{"formula": "wurtzite HgS", "sg": "P6₃mc", "xc": "LDA", "remark": "doubtful: it includes the strain energy of another functional's geometry", "total energy with respect to the Cmcm structure [meV atom⁻¹]": -199.6}
{"formula": "epsilon-MoO₃", "xc": "rev-vdW-DF2", "total energy with respect to the Cmcm structure [meV atom⁻¹]": -17.29}